Computed values

r2SCAN on HSE06 geometries run on h-BN in P63/mmc, Be on B's site next to C on N's site, at the measured lattice, charge 0, spin 1, about C2v symmetry, nucleus: B with 3 N at 1.41 to 1.47 Å, 3.05 Å from the atom with the most spin, mean of 2 alike (remark: the ground state is unsure; in a test radical the isotropic part was over 25% off the all-electron value) finished: ¹¹B Fermi contact term A_iso = -2.19 MHz, ¹¹B anisotropic hyperfine constant b (A∥ = a + 2b) = 0.52 MHz
DD-PBE0 on HSE06 geometries run on 3C-SiC in #216, Al(Si)–B(Si) center, 3C polytype, charge -1, spin 1/2, about Cs symmetry, nucleus: B with 4 C at 1.69 to 1.86 Å, part of the defect, 1.69 Å from the atom with the most spin finished: ¹¹B Fermi contact term A_iso = -17.4 MHz, ¹¹B anisotropic hyperfine constant b (A∥ = a + 2b) = 2.23 MHz, CQ(¹¹B) = 1.04 MHz, ∫(ρ↑ − ρ↓) dV over the atom's Voronoi cell = 0.011 electrons